DFT results

## hydroxylated monoclinic HfO2(-111) surface (2.3 terminal OH/nm², 2.3 bridging OH/nm²), surface Hf atom (bonded to 6 O, and to S of the adsorbate; 1.8 Å below the adsorbate-free surface's top heavy atom) beside intact adsorbed PhSH, adsorbed at a surface density of 0.76 × 10¹⁴ per cm²
PBEsol ΔSCF on r2SCAN+rVV10 geometries results
remark: its lab check passed, but had no case like this; its calibration, in a metal, may not carry over; less sure for a transition metal in a compound
E_B(Hf 4f7/2) (adsorbate-free surface E_vac = 0, calibrated to one experimental line): 21.01 eV